Relaxed structures from a DFT study of Mn on Ge's site at the 90° Shockley partial in Ge (Fd-3m)

They can include metastable forms and reference structures, such as a clean host or a free molecule. Learned potentials proposed many of the starting structures, and made any amorphous part.

The defect in the dipole's cell (Ge575Mn, net moment 3 μB), relaxed in r2SCAN:
576
Lattice="19.6666 -19.7399 -0.006 21.9507 19.7399 -0.0039 0 0 16.0607" pbc="T T T"
Ge 24.101 -13.557 0.046
Ge 26.368 -12.689 0.031
Ge 12.454 -10.28 0.036
Ge 19.464 -10.273 -0.006
Ge 14.793 -9.447 0
Ge 10.13 -6.039 0.048
Ge 32.078 6.052 0.049
Ge 27.412 9.458 -0.003
Ge 29.75 10.292 0.033
Ge 15.835 12.7 0.031
Ge 22.711 12.746 0.041
Ge 18.103 13.569 0.043
Ge 21.935 -16.855 0.117
Ge 17.292 -16.016 0.101
Ge 17.186 -13.554 0.058
Ge 19.499 -12.735 0.056
Ge 7.799 -6.945 0.056
Ge 10.119 -3.517 0.07
Ge 33.169 -3.016 0.11
Ge 5.275 -2.869 0.119
Ge 36.935 2.882 0.114
Ge 9.038 3.029 0.118
Ge 32.09 3.529 0.069
Ge 4.538 3.729 0.108
Ge 34.411 6.955 0.055
Ge 25.024 13.566 0.051
Ge 18.002 16.023 0.102
Ge 24.92 16.027 0.101
Ge 20.271 16.866 0.109
Ge 39.626 -0.412 0.203
Ge 2.584 0.423 0.213
Ge 4.939 -0.409 0.275
Ge 37.271 0.421 0.269
Ge 32.724 -0.638 0.545
Ge 9.486 0.651 0.55
Ge 30.347 -0.654 1.486
Ge 11.862 0.667 1.49
Ge 16.443 -0.401 1.75
Ge 23.401 -0.402 1.817
Ge 18.807 0.418 1.817
Ge 25.761 0.426 1.756
Ge 29.774 -10.225 1.932
Ge 32.087 -7.088 1.927
Ge 18.332 -6.981 1.938
Ge 25.228 -6.986 1.934
Ge 20.665 -6.16 1.934
Ge 27.528 -6.181 1.91
Ge 20.775 -3.697 1.891
Ge 27.588 -3.742 1.87
Ge 13.728 -3.624 1.891
Ge 29.901 -3.035 1.856
Ge 23.108 -2.855 1.881
Ge 16.127 -2.845 1.873
Ge 19.099 2.87 1.882
Ge 26.076 2.875 1.886
Ge 12.306 3.049 1.862
Ge 28.48 3.641 1.893
Ge 21.432 3.712 1.893
Ge 14.619 3.754 1.872
Ge 14.678 6.194 1.916
Ge 21.543 6.173 1.938
Ge 16.978 6.998 1.938
Ge 23.873 6.999 1.949
Ge 10.117 7.101 1.936
Ge 12.431 10.237 1.938
Ge 22.953 -12.728 2.048
Ge 15.972 -10.265 2.011
Ge 22.915 -10.271 1.994
Ge 11.284 -9.419 2.041
Ge 18.301 -9.447 1.98
Ge 25.207 -9.432 1.978
Ge 11.303 -6.909 2.042
Ge 34.358 -6.244 2.039
Ge 13.661 -6.11 1.952
Ge 28.547 6.126 1.956
Ge 30.907 6.923 2.044
Ge 16.999 9.443 1.982
Ge 30.917 9.432 2.04
Ge 23.908 9.464 1.996
Ge 19.29 10.286 1.994
Ge 26.237 10.281 2.011
Ge 19.252 12.742 2.044
Ge 18.48 -16.844 2.119
Ge 20.771 -16.012 2.115
Ge 13.674 -13.58 2.073
Ge 20.658 -13.553 2.078
Ge 16 -12.74 2.06
Ge 6.588 -6.145 2.071
Ge 34.298 -3.813 2.105
Ge 6.508 -3.67 2.111
Ge 36.52 -2.883 2.114
Ge 8.826 -2.768 2.12
Ge 33.385 2.781 2.117
Ge 5.685 2.897 2.126
Ge 35.704 3.684 2.107
Ge 7.907 3.825 2.114
Ge 7.846 6.257 2.05
Ge 26.214 12.754 2.052
Ge 21.546 13.572 2.055
Ge 21.437 16.029 2.107
Ge 23.729 16.858 2.116
Ge 1.47 -0.417 2.214
Ge 40.74 0.431 2.203
Ge 36.161 -0.43 2.3
Ge 6.049 0.445 2.306
Ge 8.429 -0.325 2.487
Ge 33.781 0.338 2.482
Ge 12.928 -0.311 3.572
Ge 29.281 0.324 3.568
Ge 26.882 -0.412 3.738
Ge 15.327 0.427 3.74
Ge 19.928 -0.413 3.83
Ge 22.281 0.432 3.831
Ge 28.629 -9.441 3.942
Ge 21.803 -6.984 3.949
Ge 28.63 -7.023 3.921
Ge 30.946 -6.32 3.922
Ge 17.168 -6.126 3.922
Ge 24.113 -6.143 3.935
Ge 30.95 -3.918 3.889
Ge 17.276 -3.671 3.882
Ge 24.22 -3.684 3.892
Ge 19.642 -2.866 3.892
Ge 26.538 -2.858 3.868
Ge 12.56 -2.761 3.894
Ge 29.652 2.774 3.892
Ge 15.669 2.873 3.872
Ge 22.566 2.886 3.897
Ge 17.988 3.697 3.895
Ge 24.927 3.71 3.9
Ge 11.256 3.932 3.895
Ge 18.091 6.157 3.941
Ge 11.259 6.334 3.931
Ge 13.575 7.035 3.928
Ge 13.577 9.454 3.948
Ge 26.365 -12.689 4.046
Ge 12.453 -10.276 4.046
Ge 26.339 -10.255 3.987
Ge 19.44 -10.245 3.998
Ge 14.79 -9.443 4.011
Ge 21.765 -9.446 3.995
Ge 14.826 -6.958 3.961
Ge 25.03 6.176 3.952
Ge 20.402 6.996 3.951
Ge 27.385 6.975 3.968
Ge 20.433 9.457 3.997
Ge 27.415 9.459 4.013
Ge 15.868 10.265 3.994
Ge 22.744 10.284 4.009
Ge 29.755 10.292 4.049
Ge 15.836 12.7 4.046
Ge 21.933 -16.855 4.129
Ge 17.292 -16.011 4.117
Ge 24.096 -13.555 4.065
Ge 17.19 -13.548 4.077
Ge 19.497 -12.713 4.082
Ge 7.801 -6.944 4.072
Ge 10.133 -6.04 4.065
Ge 10.121 -3.517 4.087
Ge 33.169 -3.015 4.125
Ge 5.276 -2.87 4.134
Ge 36.936 2.883 4.129
Ge 9.037 3.029 4.133
Ge 32.092 3.531 4.084
Ge 4.535 3.73 4.123
Ge 32.082 6.054 4.064
Ge 34.416 6.96 4.072
Ge 22.712 12.746 4.055
Ge 18.103 13.569 4.058
Ge 25.024 13.567 4.066
Ge 18.002 16.023 4.116
Ge 24.92 16.028 4.114
Ge 20.272 16.867 4.124
Ge 39.626 -0.41 4.217
Ge 2.585 0.422 4.228
Ge 4.939 -0.41 4.29
Ge 37.271 0.422 4.284
Ge 32.725 -0.636 4.56
Ge 9.485 0.651 4.565
Ge 30.348 -0.653 5.501
Ge 11.862 0.667 5.505
Ge 16.447 -0.413 5.773
Ge 23.401 -0.4 5.832
Ge 18.808 0.415 5.834
Ge 25.762 0.428 5.771
Ge 29.772 -10.225 5.948
Ge 32.086 -7.089 5.942
Ge 18.316 -6.965 5.912
Ge 25.228 -6.985 5.948
Ge 20.655 -6.156 5.947
Ge 27.53 -6.18 5.924
Ge 20.777 -3.695 5.903
Ge 27.588 -3.74 5.885
Ge 13.732 -3.629 5.909
Ge 29.901 -3.035 5.871
Ge 16.135 -2.863 5.899
Ge 23.108 -2.851 5.895
Ge 19.1 2.868 5.899
Ge 26.077 2.876 5.901
Ge 12.306 3.049 5.877
Ge 28.481 3.642 5.908
Ge 21.432 3.71 5.909
Ge 14.618 3.755 5.888
Ge 14.677 6.195 5.931
Ge 22.91 -10.266 6.014
Ge 16.005 -10.242 6.009
Ge 18.334 -9.405 6.009
Ge 25.209 -9.43 5.989
Ge 13.668 -6.115 5.971
Ge 28.548 6.126 5.971
Ge 21.543 6.173 5.954
Ge 16.978 6.998 5.953
Ge 23.873 6.999 5.964
Ge 10.116 7.1 5.95
Ge 16.999 9.444 5.997
Ge 23.908 9.464 6.011
Ge 12.43 10.236 5.953
Ge 19.29 10.286 6.01
Ge 26.237 10.281 6.025
Ge 18.479 -16.844 6.134
Ge 20.77 -16.014 6.128
Ge 13.687 -13.573 6.09
Ge 20.64 -13.549 6.113
Ge 16.016 -12.723 6.082
Ge 22.94 -12.726 6.066
Ge 11.294 -9.421 6.06
Ge 11.308 -6.911 6.059
Ge 34.358 -6.246 6.054
Ge 6.588 -6.145 6.085
Ge 34.297 -3.813 6.119
Ge 6.508 -3.67 6.127
Ge 36.52 -2.885 6.129
Ge 8.827 -2.768 6.135
Ge 33.387 2.783 6.132
Ge 5.684 2.896 6.14
Ge 35.707 3.688 6.122
Ge 7.906 3.825 6.128
Ge 7.845 6.257 6.064
Ge 30.908 6.924 6.058
Ge 30.924 9.433 6.058
Ge 19.252 12.742 6.059
Ge 26.214 12.754 6.067
Ge 21.546 13.571 6.07
Ge 21.437 16.028 6.121
Ge 23.729 16.856 6.13
Ge 1.471 -0.419 6.228
Ge 40.741 0.429 6.218
Ge 36.16 -0.432 6.314
Ge 6.049 0.444 6.32
Ge 8.43 -0.325 6.502
Ge 33.781 0.339 6.497
Ge 12.928 -0.311 7.587
Ge 29.283 0.327 7.583
Ge 19.928 -0.418 7.847
Ge 26.885 -0.408 7.753
Ge 15.326 0.426 7.755
Ge 22.28 0.429 7.847
Ge 28.627 -7.024 7.937
Ge 30.944 -6.321 7.938
Ge 24.122 -6.131 7.948
Ge 30.949 -3.919 7.904
Ge 17.285 -3.705 7.912
Ge 24.225 -3.675 7.906
Ge 19.643 -2.874 7.909
Ge 26.542 -2.853 7.884
Ge 12.561 -2.762 7.909
Ge 29.653 2.776 7.907
Ge 15.669 2.873 7.887
Ge 22.566 2.884 7.913
Ge 17.987 3.697 7.91
Ge 24.927 3.709 7.915
Ge 11.255 3.932 7.91
Ge 11.259 6.334 7.946
Ge 13.574 7.036 7.943
Mn 19.443 -10.294 7.994
Ge 26.33 -10.256 8.005
Ge 14.816 -9.452 8.023
Ge 21.752 -9.432 8.004
Ge 28.623 -9.443 7.957
Ge 14.834 -6.967 7.981
Ge 21.815 -6.982 7.953
Ge 17.191 -6.176 7.951
Ge 18.091 6.157 7.956
Ge 25.03 6.176 7.967
Ge 20.402 6.996 7.966
Ge 27.384 6.975 7.983
Ge 13.577 9.455 7.963
Ge 20.434 9.457 8.012
Ge 27.415 9.459 8.028
Ge 15.867 10.266 8.009
Ge 22.745 10.284 8.024
Ge 21.933 -16.859 8.143
Ge 17.285 -16.027 8.134
Ge 17.202 -13.564 8.093
Ge 24.094 -13.556 8.076
Ge 26.363 -12.69 8.06
Ge 12.47 -10.277 8.065
Ge 7.802 -6.945 8.087
Ge 10.134 -6.041 8.079
Ge 10.121 -3.518 8.102
Ge 33.168 -3.017 8.139
Ge 5.276 -2.87 8.149
Ge 36.928 2.875 8.144
Ge 9.036 3.029 8.147
Ge 32.092 3.532 8.099
Ge 4.535 3.729 8.138
Ge 32.083 6.055 8.078
Ge 34.416 6.959 8.084
Ge 29.755 10.291 8.063
Ge 15.835 12.7 8.062
Ge 22.712 12.746 8.071
Ge 18.103 13.569 8.073
Ge 25.024 13.567 8.081
Ge 18.001 16.023 8.131
Ge 24.92 16.028 8.129
Ge 20.273 16.864 8.138
Ge 19.515 -12.74 8.153
Ge 39.626 -0.413 8.232
Ge 2.586 0.419 8.241
Ge 4.94 -0.411 8.304
Ge 37.269 0.415 8.3
Ge 32.724 -0.638 8.575
Ge 9.485 0.651 8.58
Ge 30.346 -0.655 9.516
Ge 11.861 0.668 9.519
Ge 16.447 -0.414 9.786
Ge 23.4 -0.403 9.848
Ge 18.807 0.414 9.848
Ge 25.761 0.426 9.786
Ge 27.525 -6.183 9.94
Ge 20.776 -3.704 9.92
Ge 27.586 -3.743 9.9
Ge 13.731 -3.631 9.924
Ge 29.9 -3.037 9.887
Ge 16.134 -2.865 9.912
Ge 23.107 -2.856 9.91
Ge 19.1 2.867 9.913
Ge 26.077 2.875 9.916
Ge 12.305 3.049 9.892
Ge 28.48 3.641 9.923
Ge 21.432 3.71 9.924
Ge 14.618 3.756 9.902
Ge 14.677 6.195 9.946
Ge 15.982 -10.269 10.05
Ge 22.901 -10.273 10.006
Ge 29.771 -10.225 9.962
Ge 18.325 -9.501 10.036
Ge 25.202 -9.436 10.01
Ge 32.085 -7.088 9.957
Ge 18.341 -7.024 9.963
Ge 25.222 -6.989 9.962
Ge 20.663 -6.169 9.956
Ge 13.668 -6.116 9.982
Ge 28.547 6.126 9.986
Ge 21.543 6.173 9.969
Ge 16.978 6.998 9.968
Ge 23.873 6.999 9.98
Ge 10.116 7.101 9.965
Ge 16.999 9.444 10.012
Ge 23.908 9.464 10.026
Ge 12.429 10.237 9.967
Ge 19.29 10.286 10.024
Ge 26.237 10.281 10.04
Ge 18.478 -16.853 10.149
Ge 13.673 -13.584 10.103
Ge 20.664 -13.615 10.113
Ge 15.999 -12.746 10.085
Ge 22.943 -12.734 10.079
Ge 11.294 -9.422 10.073
Ge 11.308 -6.911 10.074
Ge 34.357 -6.245 10.069
Ge 6.589 -6.146 10.1
Ge 34.297 -3.813 10.135
Ge 6.508 -3.672 10.141
Ge 36.52 -2.886 10.145
Ge 8.827 -2.768 10.149
Ge 33.383 2.779 10.148
Ge 35.702 3.679 10.137
Ge 7.906 3.825 10.143
Ge 7.845 6.257 10.078
Ge 30.907 6.923 10.073
Ge 30.923 9.433 10.071
Ge 19.252 12.742 10.074
Ge 26.214 12.754 10.082
Ge 21.546 13.571 10.085
Ge 21.437 16.028 10.137
Ge 23.729 16.857 10.146
Ge 20.782 -16.058 10.164
Ge 1.472 -0.419 10.245
Ge 40.738 0.423 10.235
Ge 5.684 2.895 10.155
Ge 36.159 -0.434 10.332
Ge 6.049 0.443 10.336
Ge 8.429 -0.325 10.517
Ge 33.779 0.336 10.513
Ge 12.927 -0.311 11.601
Ge 29.28 0.323 11.599
Ge 26.881 -0.414 11.769
Ge 15.326 0.426 11.768
Ge 30.949 -3.92 11.92
Ge 17.285 -3.7 11.923
Ge 24.219 -3.688 11.922
Ge 19.643 -2.874 11.923
Ge 26.536 -2.86 11.899
Ge 12.559 -2.761 11.922
Ge 19.928 -0.418 11.861
Ge 22.281 0.429 11.862
Ge 29.65 2.773 11.923
Ge 15.669 2.873 11.901
Ge 22.566 2.884 11.928
Ge 17.987 3.697 11.924
Ge 24.926 3.709 11.93
Ge 11.255 3.933 11.924
Ge 26.336 -10.257 12.023
Ge 14.79 -9.45 12.049
Ge 21.769 -9.454 12.022
Ge 28.627 -9.442 11.972
Ge 14.829 -6.967 11.994
Ge 21.801 -6.992 11.972
Ge 28.627 -7.024 11.953
Ge 30.944 -6.321 11.953
Ge 17.185 -6.172 11.967
Ge 24.111 -6.147 11.966
Ge 18.091 6.157 11.97
Ge 25.03 6.176 11.982
Ge 11.258 6.335 11.96
Ge 13.574 7.037 11.957
Ge 20.402 6.996 11.981
Ge 27.384 6.975 11.998
Ge 13.576 9.456 11.977
Ge 20.433 9.457 12.027
Ge 27.415 9.459 12.042
Ge 15.867 10.266 12.024
Ge 22.744 10.284 12.038
Ge 17.291 -16.019 12.148
Ge 17.189 -13.557 12.101
Ge 24.1 -13.559 12.088
Ge 19.505 -12.744 12.102
Ge 26.368 -12.691 12.076
Ge 12.452 -10.282 12.084
Ge 19.453 -10.278 12.058
Ge 7.801 -6.944 12.102
Ge 10.133 -6.04 12.094
Ge 10.12 -3.518 12.117
Ge 32.089 3.529 12.115
Ge 32.077 6.051 12.094
Ge 34.41 6.954 12.1
Ge 29.754 10.291 12.078
Ge 15.835 12.7 12.077
Ge 22.711 12.746 12.086
Ge 18.103 13.569 12.088
Ge 25.023 13.567 12.096
Ge 18.002 16.022 12.148
Ge 24.919 16.029 12.145
Ge 21.943 -16.88 12.172
Ge 33.168 -3.017 12.155
Ge 5.277 -2.873 12.164
Ge 39.625 -0.415 12.25
Ge 36.934 2.879 12.16
Ge 9.036 3.029 12.162
Ge 4.538 3.726 12.154
Ge 20.272 16.864 12.154
Ge 4.944 -0.416 12.321
Ge 2.591 0.406 12.265
Ge 37.27 0.419 12.315
Ge 32.723 -0.639 12.591
Ge 9.484 0.652 12.595
Ge 30.346 -0.655 13.531
Ge 11.86 0.669 13.533
Ge 16.447 -0.413 13.799
Ge 25.761 0.425 13.802
Ge 20.775 -3.7 13.936
Ge 27.588 -3.743 13.915
Ge 13.73 -3.629 13.938
Ge 29.9 -3.036 13.902
Ge 16.133 -2.864 13.926
Ge 23.108 -2.856 13.926
Ge 23.4 -0.404 13.863
Ge 18.807 0.414 13.863
Ge 19.099 2.868 13.928
Ge 26.076 2.874 13.931
Ge 12.305 3.05 13.906
Ge 28.479 3.64 13.939
Ge 21.432 3.71 13.939
Ge 14.617 3.759 13.915
Ge 22.915 -10.275 14.036
Ge 29.773 -10.225 13.979
Ge 25.206 -9.434 14.025
Ge 32.086 -7.089 13.973
Ge 18.335 -6.99 13.985
Ge 25.226 -6.988 13.978
Ge 20.666 -6.164 13.977
Ge 27.527 -6.183 13.956
Ge 13.665 -6.114 13.999
Ge 28.545 6.125 14.001
Ge 14.676 6.197 13.96
Ge 21.543 6.173 13.984
Ge 16.977 6.999 13.983
Ge 23.873 6.999 13.995
Ge 10.118 7.101 13.981
Ge 16.998 9.444 14.027
Ge 23.907 9.464 14.041
Ge 12.43 10.237 13.983
Ge 19.289 10.286 14.039
Ge 13.672 -13.583 14.118
Ge 20.662 -13.566 14.116
Ge 15.999 -12.745 14.103
Ge 22.954 -12.732 14.091
Ge 15.972 -10.271 14.058
Ge 18.301 -9.456 14.056
Ge 11.286 -9.421 14.092
Ge 11.305 -6.911 14.089
Ge 34.357 -6.245 14.084
Ge 6.587 -6.146 14.116
Ge 7.847 6.256 14.095
Ge 30.905 6.922 14.089
Ge 30.918 9.432 14.088
Ge 26.236 10.282 14.054
Ge 19.251 12.742 14.089
Ge 26.212 12.755 14.097
Ge 21.545 13.57 14.1
Ge 18.481 -16.848 14.164
Ge 20.774 -16.022 14.161
Ge 34.298 -3.813 14.15
Ge 6.507 -3.671 14.158
Ge 36.52 -2.884 14.16
Ge 8.825 -2.767 14.164
Ge 40.74 0.427 14.249
Ge 33.384 2.78 14.163
Ge 5.687 2.896 14.171
Ge 35.703 3.681 14.152
Ge 7.908 3.825 14.16
Ge 21.436 16.027 14.153
Ge 23.728 16.853 14.164
Ge 1.47 -0.425 14.263
Ge 36.16 -0.432 14.347
Ge 6.05 0.444 14.352
Ge 8.43 -0.324 14.533
Ge 33.78 0.337 14.528
Ge 12.926 -0.309 15.614
Ge 29.28 0.323 15.614
Ge 26.881 -0.414 15.784
Ge 15.323 0.432 15.779
Ge 30.95 -3.919 15.935
Ge 17.282 -3.693 15.94
Ge 24.219 -3.686 15.938
Ge 19.643 -2.871 15.939
Ge 26.537 -2.86 15.914
Ge 12.557 -2.759 15.937
Ge 19.927 -0.417 15.877
Ge 22.28 0.43 15.877
Ge 29.65 2.773 15.938
Ge 15.668 2.877 15.912
Ge 22.566 2.884 15.943
Ge 17.987 3.698 15.939
Ge 24.926 3.709 15.945
Ge 11.256 3.932 15.94
Ge 26.338 -10.255 16.036
Ge 21.774 -9.446 16.039
Ge 28.627 -9.442 15.988
Ge 14.826 -6.962 16.011
Ge 21.804 -6.985 15.992
Ge 28.63 -7.023 15.968
Ge 30.945 -6.321 15.969
Ge 17.18 -6.159 15.986
Ge 24.114 -6.146 15.981
Ge 18.091 6.158 15.985
Ge 25.03 6.175 15.997
Ge 11.259 6.334 15.977
Ge 13.575 7.036 15.973
Ge 20.402 6.996 15.996
Ge 27.383 6.975 16.014
Ge 13.577 9.454 15.993
Ge 20.433 9.457 16.042
Ge 15.867 10.266 16.04
Ge 22.745 10.285 16.054
